Computed values

## (010) orthorhombic Pt2WGe3 surface in No. 26, 9.3 Å thick layer
r2SCAN meta-GGA results
density of states within about 0.2 eV of the Fermi level: 0.620 states/eV per atom